Calculated properties

- SrCaN (P2<sub>1</sub>/m): r2SCAN+rVV10 interband part of Im ε(ω) at a photon energy of 0.5 eV 0.24, interband part of Im ε(ω) at a photon energy of 0.75 eV 0.15, interband part of Im ε(ω) at a photon energy of 1 eV 0.17, interband part of Im ε(ω) at a photon energy of 1.25 eV 0.16, interband part of Im ε(ω) at a photon energy of 1.5 eV 0.30, interband part of Im ε(ω) at a photon energy of 2 eV 3.2
- YbPo (Fm-3m): r2SCAN+rVV10 average Bader charge of Yb 1.39 e, average Bader charge of Po -1.39 e
- Zn<sub>7</sub>In (Fm-3m): r²SCAN bare Drude plasma energy 11.81 eV, energy of the lowest plasmon mode 11.87 eV, −ε<sub>1</sub>/ε<sub>2</sub> at 633 nm 8.0, solar absorptance at zero transmittance 8 %, luminous transmittance of a 10 nm thick film 24 %, mean ε2 over 800–2500 nm (interband only, no Drude term) 7.9
- K6Hg3F14 (P3): r²SCAN V/N 19 Å³/atom
- Li<sub>4</sub>PbFeO<sub>6</sub> (C2): r2SCAN+U first-neighbor distance r(Fe–O) 1.85 Å, first-neighbor distance r(Li–O) 2.00 Å, first-neighbor distance r(Pb–O) 2.12 Å
- Co3PdN (Pm-3m): r²SCAN CIELAB lightness L* 80, CIELAB a* (+ red, − green) -5, b* value 9, chroma C* 10
- Y3Sc2Mg3 (Immm): r²SCAN 4d-projected local density of states at the Fermi level per eV per yttrium atom 1.48, 3d-projected local density of states at the Fermi level per eV per scandium atom 1.26
- La<sub>3</sub>NiAl<sub>3</sub>Si<sub>2</sub> (P-62m): r²SCAN modulus of the nickel nuclear quadrupole coupling e²Qq/h 12.7 MHz, max. NQR freq. (Ni) 6.36 MHz, electric field gradient (EFG) V<sub>zz</sub> at aluminum nuclei -1.52 ×10²¹ V/m², aluminum electric field gradient (EFG) asymmetry parameter 0.48, modulus of the aluminum nuclear quadrupole coupling e²Qq/h 5.39 MHz, max. NQR freq. (Al) 1.55 MHz